r2SCAN + T-matrix and Boltzmann transport run on cubic GaAs, B-for-Ga substitution, neutral, defect concentration 1 × 10²⁰ cm⁻³ (remark: this method missed its lab check) finished: reduction in lattice thermal conductivity at 300 K = 28 %, defect contribution to the thermal resistivity at 300 K = 8.9 m K/kW
HSE06 (partly with r2SCAN force constants) + T-matrix and Boltzmann transport run on wurtzite AlN in P63mc, Co on Al's site, neutral, 4 unpaired electrons, 1e20 defects/cm³, averaged over directions (remark: the same calculation in r2SCAN missed its lab check; leaves out scattering by the defect's spin or reorientation) finished: reduction in lattice thermal conductivity at 300 K = 49 %, defect contribution to the thermal resistivity at 300 K = 2.8 m K/kW